formula	system	theory	remark	infrared intensity per cell for polarization perpendicular to the surface [km/mol]
silicon (001) (clean, 2x1 reconstruction)	band of the Si-H stretch of SiH3 bonded to Si (mixed with the symmetric Si-H stretch of SiH2 bonded to Ge and Si; 3 modes per cell) at the reacting site after the step Si2H6(g) → Si2H5* + H* (at neighbouring atoms of two dimers in one row (bare Si and bare Ge)), 2.4 nm² supercell	GGA-PBEsol	not checked against measurements; the product may have lower forms	70
amorphous SiO$_{2}$ with a surface OH density of 4.1 nm⁻²	band of the symmetric C-H stretch of CH2 bonded to C and Si (mixed with the symmetric C-H stretch of CH2 bonded to two C; one mode per cell) at the reacting site after the step O-H* + Si(nPr)Cl3 → O-Si(nPr)Cl2* + HCl, 1.5 nm² supercell	GGA-PBEsol	not checked against measurements; one small patch, and a learned potential made the glass; the product may have lower forms	0.3